Calculated properties

1. beta-gallia in C2/m, #12, pair made of silicon substituting for gallium and titanium substituting for gallium, defect charge +1, pair on a 4-fold Ga site and a 6-fold Ga site, point group Cs: DFT-r2SCAN mean Si–O distance (defect Si to 4 O neighbours) 1.650 Å, total spin magnetic moment 1 μB